r²SCAN predicts that carbon (Fd$\bar{3}$m, no. 227) (under uniaxial compression along [100], all other stress components relaxed) has a d(C–C) of the most stretched bond at a compressive strain of 0% of 1.541 Å, a d(C–C) of the most stretched bond at a compressive strain of 0.8% of 1.538 Å, a d(C–C) of the most stretched bond at a compressive strain of 2% of 1.533 Å, a d(C–C) of the most stretched bond at a compressive strain of 4% of 1.526 Å, a d(C–C) of the most stretched bond at a compressive strain of 6% of 1.519 Å and a d(C–C) of the most stretched bond at a compressive strain of 8% of 1.514 Å.